First-principles data

Crystal	Space group	System	Method	Result
monoclinic Sn2PbGeTe4	Cm	temperature: 600, carriers: electrons, doping: 19	DFT-r2SCAN	ratio of the best axis's peak power factor with electrons at 600 K by AMSET to the worst axis's at that doping 1.4; peak figure of merit with electrons at 600 K for an assumed lattice 1.01; electrons' deformation potential 3.4 eV; electronic permittivity, as AMSET was given it 34.4
Ag2CdSnTe4	I-4	temperature: 600, carriers: electrons, doping: 19	DFT-r2SCAN	ratio of the best axis's peak power factor with electrons at 600 K by AMSET to the worst axis's at that doping 1.7; peak figure of merit with electrons at 600 K for an assumed lattice 0.24; electrons' deformation potential 4.5 eV; electronic permittivity, as AMSET was given it 11.3; static permittivity, as AMSET was given it 13.7